r²SCAN predicts that Mg2LaTaO6 (R-3, #148) (remark: doubtful) has an electron effective mass m* of 1.26 m_e. LDA+U gives Cd2Be4S5Se (R3m, #160) an electron effective mass m* of 0.34 m_e.